{"compound": "Ti2Ni3Cu3", "space_group": "R32", "method": "r2SCAN", "elastic constant (C11) [GPa]": 255, "elastic constant (C12) [GPa]": 132, "elastic constant (C13) [GPa]": 146, "elastic constant (C33) [GPa]": 258, "elastic constant (C44) [GPa]": 66.0, "elastic constant (C14) [GPa]": 27.3}
{"compound": "CaFeTeO6", "space_group": "P-31c", "method": "r²SCAN+U", "elastic constant (C11) [GPa]": 229, "elastic constant (C12) [GPa]": 112, "elastic constant (C13) [GPa]": 57.8, "elastic constant (C33) [GPa]": 121, "elastic constant (C44) [GPa]": 45.8, "elastic constant (C15) [GPa]": 15.6}
{"compound": "GdRu2B2", "space_group": "Fddd", "method": "r2SCAN", "elastic constant (C44) [GPa]": 43.2, "elastic constant (C55) [GPa]": 44.1, "elastic constant (C66) [GPa]": 92.9}
{"compound": "BaMg(SO4)2", "space_group": "R-3", "method": "r2SCAN", "elastic constant (C11) [GPa]": 124, "elastic constant (C12) [GPa]": 30.4, "elastic constant (C13) [GPa]": 39.6, "elastic constant (C33) [GPa]": 69.3, "elastic constant (C44) [GPa]": 43.1, "elastic constant (C14) [GPa]": 13.0}
{"compound": "Y2PdS", "space_group": "Cmcm", "method": "r2SCAN", "elastic constant (C11) [GPa]": 147, "elastic constant (C12) [GPa]": 42.5, "elastic constant (C13) [GPa]": 88.7, "elastic constant (C22) [GPa]": 157, "elastic constant (C23) [GPa]": 63.6, "elastic constant (C33) [GPa]": 139}
{"compound": "RhIr3Si4", "space_group": "Pm", "method": "r2SCAN", "elastic constant (C11) [GPa]": 490, "elastic constant (C12) [GPa]": 143, "elastic constant (C13) [GPa]": 157, "elastic constant (C22) [GPa]": 256, "elastic constant (C23) [GPa]": 194, "elastic constant (C33) [GPa]": 417}
{"compound": "Y2ZnS4", "space_group": "Fd-3m", "method": "r2SCAN", "elastic constant (C11) [GPa]": 107, "elastic constant (C12) [GPa]": 54.1, "elastic constant (C44) [GPa]": 36.4}
{"compound": "ordered Hf0.5Ti1.5Sb", "space_group": "I4mm", "method": "r2SCAN", "elastic constant (C11) [GPa]": 152, "elastic constant (C12) [GPa]": 97.4, "elastic constant (C13) [GPa]": 105, "elastic constant (C33) [GPa]": 198, "elastic constant (C44) [GPa]": 22.8, "elastic constant (C66) [GPa]": 109}